DFT results

When CuU3O10 (space group #2) is calculated with r2SCAN meta-GGA, the separation of the two highest valence bands in the VBM spin channel is 0.21 eV.
We ran r2SCAN meta-GGA on Ba2LaRuO6 (space group #148) and found that its separation of the two highest valence bands in the VBM spin channel is 0.18 eV.